Calculated properties

r2SCAN+rVV10 run on La7GaBi2N2 (space group I4/mmm) finished: total DOS at the Fermi energy calculated with SOC = 0.65 per eV per atom
r²SCAN run on La3NiPd2Sn3 (space group P-62m) finished: total DOS at the Fermi energy calculated with SOC = 0.23 per eV per atom